First-principles data

Within r²SCAN with HSE06 band edges + a polaron self-interaction correction, a substitutional Er impurity at the Pb site in O6Pb2TiZr (R3m, No. 160) (at the 3a Wyckoff position with 9 O nearest neighbours, average distance 2.77 Å) (remark: such peaks were too low in GaN; this method missed its lab check on levels) is found to have an emission peak if radiative (hole capture at charge 0) of 2.57 eV.